DFT results

r2SCAN+rVV10 run on hydrogen iodide (P2_13) finished: electric field gradient V_zz at the I site = 96.40 10²¹ V/m², iodine quadrupole asymmetry parameter = 0.00, highest pure quadrupole resonance frequency of iodine-127 = 481.1 MHz